Calculated properties

compound  space group  system  experiment  functional  remark  result
Ba2SnNbO6  No. 123  -  -  SevenNet-l3i5 (machine-learned potential)  -  C44 71.03 GPa; Voigt-Reuss-Hill Poisson ratio ν_VRH 0.254; polycrystalline longitudinal elastic wave velocity vl 6.016 km/s; speed of sound (shear waves, polycrystal) 3.457 km/s; ΘD (elastic) 466.7 K
face-centered cubic silver  -  -  C44 46.1 GPa (A1, single crystal, 298 K, adiabatic)  PBEsol  -  C44 53.14 GPa
TiNbAl6  No. 123  -  -  PET-MAD-S 1.6 (machine-learned potential)  -  C44 101.4 GPa; Voigt-Reuss-Hill Poisson ratio ν_VRH 0.171; polycrystalline longitudinal elastic wave velocity vl 7.639 km/s; speed of sound (shear waves, polycrystal) 4.814 km/s; ΘD (elastic) 630.0 K
B2 MgAg  Pm-3m  -  C44 47.55 GPa (beta', single crystal, 300 K)  SCAN  -  C44 56.63 GPa; Voigt-Reuss-Hill Poisson ratio ν_VRH 0.291; polycrystalline longitudinal elastic wave velocity vl 4.526 km/s; speed of sound (shear waves, polycrystal) 2.458 km/s; ΘD (elastic) 314.4 K
LiY3Pd2Mg2  R-3m  -  -  PET-OMat-S (machine-learned potential)  -  C44 25.99 GPa
tungsten trisulfide  No. 129  -  -  PET-MAD-S 1.6 (machine-learned potential)  -  C44 9.33 GPa; Voigt-Reuss-Hill Poisson ratio ν_VRH 0.272
Sr3MgO4  No. 123  on the lattice of Ca3MgO4  -  SevenNet-0 (machine-learned potential)  -  C44 27.03 GPa; Voigt-Reuss-Hill Poisson ratio ν_VRH 0.370; polycrystalline longitudinal elastic wave velocity vl 6.964 km/s; speed of sound (shear waves, polycrystal) 3.161 km/s; ΘD (elastic) 449.2 K
CuAu-I ordered InGaAs2  P-4m2  -  -  LDA  -  C44 44.32 GPa; Voigt-Reuss-Hill Poisson ratio ν_VRH 0.284; Vickers hardness (empirical model) 5.107 GPa; polycrystalline longitudinal elastic wave velocity vl 4.465 km/s; speed of sound (shear waves, polycrystal) 2.454 km/s; ΘD (elastic) 279.6 K
RhNiCu  I4mm  -  -  SevenNet-0 (machine-learned potential)  -  C44 103.6 GPa; Voigt-Reuss-Hill Poisson ratio ν_VRH 0.360; polycrystalline longitudinal elastic wave velocity vl 5.585 km/s; speed of sound (shear waves, polycrystal) 2.610 km/s; ΘD (elastic) 377.6 K
In3AlO6  R3  -  -  MACE-MPA-0 (machine-learned potential)  -  C44 71.91 GPa; Voigt-Reuss-Hill Poisson ratio ν_VRH 0.301; polycrystalline longitudinal elastic wave velocity vl 6.383 km/s; speed of sound (shear waves, polycrystal) 3.403 km/s; ΘD (elastic) 495.8 K
Au4Al5In3  P-42m  -  -  PET-OMat-S (machine-learned potential)  -  C44 28.79 GPa; Voigt-Reuss-Hill Poisson ratio ν_VRH 0.364; polycrystalline longitudinal elastic wave velocity vl 3.654 km/s; speed of sound (shear waves, polycrystal) 1.688 km/s; ΘD (elastic) 206.3 K
NaGa2  I4/mmm  -  -  MACE-MPA-0 (machine-learned potential)  doubtful: it relaxed to a cell whose proportions differ from the given one's by over 8%  C44 14.62 GPa; Voigt-Reuss-Hill Poisson ratio ν_VRH 0.339; polycrystalline longitudinal elastic wave velocity vl 3.026 km/s; speed of sound (shear waves, polycrystal) 1.495 km/s; ΘD (elastic) 181.2 K
ZnSiCS  No. 156  -  -  MACE-MPA-0 (machine-learned potential)  -  C44 38.21 GPa; Voigt-Reuss-Hill Poisson ratio ν_VRH 0.307; polycrystalline longitudinal elastic wave velocity vl 6.692 km/s; speed of sound (shear waves, polycrystal) 3.529 km/s; ΘD (elastic) 481.3 K
In2Ga3AlP6  No. 156  -  -  SevenNet-0 (machine-learned potential)  -  C44 24.53 GPa; Voigt-Reuss-Hill Poisson ratio ν_VRH 0.316; Vickers hardness (empirical model) 4.330 GPa; polycrystalline longitudinal elastic wave velocity vl 5.165 km/s; speed of sound (shear waves, polycrystal) 2.681 km/s; ΘD (elastic) 316.0 K
MgInAlO4  No. 160  -  -  MACE-MPA-0 (machine-learned potential)  -  C44 72.91 GPa; Voigt-Reuss-Hill Poisson ratio ν_VRH 0.311; polycrystalline longitudinal elastic wave velocity vl 7.163 km/s; speed of sound (shear waves, polycrystal) 3.753 km/s; ΘD (elastic) 553.0 K
TaZr3C4  No. 187  -  -  MACE-MPA-0 (machine-learned potential)  -  C44 122.1 GPa